Computed values

Within HSE, TiRhAs in F-43m (+1% uniaxial strain along [111]) is found to have a theoretical electronic band gap of 1.62 eV.

Li2MgZnN2 in R3m (+4.5% shear strain between [11-20] and [1-100]) was studied in HSE, where its theoretical electronic band gap equals 2.56 eV.

Within HSE, Hg7S2Te5 in R3m is found to have a theoretical electronic band gap of 0.00 eV.

Be3MgCd2Se6 in C2 was studied in HSE, where its theoretical electronic band gap equals 2.92 eV.

Zn₅MgSSe₅ in Cm, No. 8 was studied in GW (G₀W₀@r2SCAN), where its theoretical electronic band gap equals 2.34 eV.

Zr₃HfB₄ in Cm, No. 8 was studied in r2SCAN+SOC, where its theoretical electronic band gap equals 0.00 eV.

Within HISS, Ca₆Si₂SO in C2/m, No. 12 is found to have a theoretical electronic band gap of 1.33 eV.

GaInB₂N₄ in Amm2, No. 38 was studied in r²SCAN, where its theoretical electronic band gap equals 2.23 eV.

BiAuSr₂O₆ in C2/m, No. 12 was studied in GGA-PBEsol, where its theoretical electronic band gap equals 1.34 eV.

NaIO3 in Pmn21 was studied in GW (G₀W₀@r2SCAN) (remark: doubtful: the step to a band edge, which was taken from another method's bands, may not hold here), where its theoretical electronic band gap equals 3.89 eV.

Within DD-r2SCANH, GaNa₄Cl₅ in C2/m, No. 12 is found to have a theoretical electronic band gap of 6.14 eV.

HfPt7 in Fm-3m was studied in HSE12+SOC, where its theoretical electronic band gap equals 0.00 eV.